Simulation summary

hydroxylated α-Al2O3(0001), with 15.3 bridging OH per nm², etch step *Al + *OH + HCl(g) → *Al-Cl + H2O(g) (HCl turning OH into H2O), 1.37 nm² cell; r2SCAN+rVV10; length of the new Al-Cl bond in the product: 2.43 Å